DFT results

Calculations on monoclinic In3Sc2YN6 (space group No. 12) ((010) in-plane biaxial strain of +0.5%) with PBE yield a computed band gap of 1.86 eV.

With HSE06, we obtain for GeSiO4 (space group P-3m1) (on the lattice of SnSiO4) a computed band gap of 3.18 eV.

Calculations on orthorhombic ordered Zr0.75Hf0.25O2 (space group No. 25) (under uniaxial strain of -0.75% in the [100] direction) with PBEsol yield a computed band gap of 4.10 eV.

With r2SCAN+D3(BJ), we obtain for tetragonal CdK2F2Cl2 (space group No. 139) a computed band gap of 4.23 eV.